Computed values

Calculations on an O vacancy near the interface of Al2O3 on GaN(0001) (2.7 Å into the amorphous Al2O3 from interface 1, the Ga face, (0001), of GaN against Al2O3) with r²SCAN (remark: one site in one model; one charge is only metastable; includes a wider rearrangement of the stack; a nearby site is lower; a lower state of another sort isn't counted; a lower structure may be missing; the same calculation in HSE06 missed its lab check) yield a transition level above valence band of GaN (+2/0) of 2.86 eV.